ordered Mg0.25Zn0.75Se [P-43m], substitutional tungsten impurity at the magnesium site (W_Mg), alloy with ordered site occupancies | r2SCAN meta-GGA | Bader charge of the W atom (defect charge +3) 1.49 e | Bader charge of the W atom (defect charge +2) 1.38 e